DFT results

wurtzite GaN (space group P63mc), Mn on Ga's site next to a vacancy of Ga, charge -3, spin 2, about Cs symmetry, nucleus: Ga with 4 N at 1.92 to 1.96 Å, 3.24 Å from the atom with the most spin, mean of 2 alike
functional: r²SCAN on HSE06 geometries
remark: may be spin-contaminated; the isotropic part lacks core polarization; in a test radical the isotropic part was over 25% off the all-electron value
isotropic ⁶⁹Ga hyperfine coupling a: 12.6 MHz
axial ⁶⁹Ga hyperfine coupling b (A∥ = a + 2b): 0.61 MHz

monoclinic gallia, Hf–Zn complex (Hf_Ga–Zn_Ga), charge +1, spin 1/2, on the Ga site with 4 O at a mean 1.84 Å and the Ga site with 6 O at a mean 2.00 Å, about C1 symmetry, nucleus: Ga with 4 O at 1.82 to 1.87 Å, 3.19 Å from the atom with the most spin
functional: PBEsol on HSE06 geometries
remark: the isotropic part lacks core polarization
isotropic ⁶⁹Ga hyperfine coupling a: -29.1 MHz
axial ⁶⁹Ga hyperfine coupling b (A∥ = a + 2b): 0.80 MHz

zinc-blende gallium(III) arsenide (space group F-43m), Si–vacancy complex (Si_As–V_As), charge +1, spin 1/2, about Cs symmetry, nucleus: Ga with 1 Si at 2.35 Å and 2 As at 2.42 Å, 4.32 Å from the atom with the most spin
functional: PBEsol on HSE06 geometries
remark: this charge is never the stable one; the isotropic part lacks core polarization
isotropic ⁶⁹Ga hyperfine coupling a: 9.37 MHz
axial ⁶⁹Ga hyperfine coupling b (A∥ = a + 2b): 13.6 MHz